PBEsol gives AgP₂ (space group P2₁/c) ((100) biaxial strain, ε = +1%) (remark: without LO-TO splitting) a highest zone-center phonon of 462 cm-1.
HSE06 predicts that IrNi (space group Pm3̄m) has a Poisson's ratio (Hill average) of 0.368.
OFR2 predicts that Cr₂GaC (space group C2/m) has a magnetic moment of 0.90 μB/atom.
r2SCAN predicts that CuMoO₄-III (remark: not the ground state; doubtful: two programs disagree under PBEsol) has a magnetic moment of 0.17 μB/atom.
r2SCAN+rVV10 gives Cu2NiGeS4 (space group I-4) a volume of 17.3 Å³/atom.
PET-OMat-S (machine-learned potential) predicts that YLaAgCu (space group F-43m) has a volume of 24.6 Å³/atom.
GFN1-xTB (tight binding) predicts that Ge₆SiC (space group P3m1) ((0001) biaxial strain, ε = -1.5%) has a density of states within about 0.2 eV of the Fermi level of 0.129 states/eV per atom, an energy relative to the unstrained cell of 5.134 meV/atom and a mean in-plane stress, positive in tension of -2.587 GPa.
r2SCAN gives Zr₂AuZn (space group P4mm) a volume of 19.3 Å³/atom.
HSE06 gives Ta₂ZnAl (space group I4/mmm) (keeping the Ta₂AuAl lattice) a computed band gap of 0.00 eV.
vdW-DF-cx gives La2Ni (space group I4/mcm) a density of states within about 0.2 eV of the Fermi level of 1.136 states/eV per atom.
MVS predicts that Sn3Si2Ge (space group Imm2) (-1.5% biaxial strain in the (001) plane) has a computed band gap of 0.68 eV.
rVV10 predicts that MgTe (space group R3̄m) (under uniaxial strain of +2% in the [112̄0] direction) (remark: without LO-TO splitting) has a highest zone-center phonon of 242 cm-1.